First-principles data

We ran DFT (r2SCAN) on Sc₃As₂ in Pnma and found that its bulk modulus K is 91 GPa.